Calculated properties

[DFT (r2SCAN)] Li2CuGa in F-43m: E_form = -0.25 eV/atom
[DFT (r2SCAN)] Dy6Ni2Ga in Immm, (101) surface, no spin: specific surface energy = 1.15 J m-2